formula & method & remark & E$_v$(RbTmS$_2$) - E$_v$(ZrSe$_2$) [eV] & E$_c$(RbTmS$_2$) - E$_c$(ZrSe$_2$) [eV] \\
\hline
RbTmS$_2$(10$\bar{1}$4) on top of ZrSe$_2$(0001), coincidence cell 2 & r²SCAN+rVV10 with HSE06 band edges & 4f levels left out & 0.0806 & 2.42 \\